DFT results

TPSSh run on NaLiZnTe2 (P3m1) finished: calculated energy gap = 1.66 eV
HSE06 hybrid DFT run on ZnPbH6 (R-3m), fixed NiPbH6 cell finished: calculated energy gap = 0.00 eV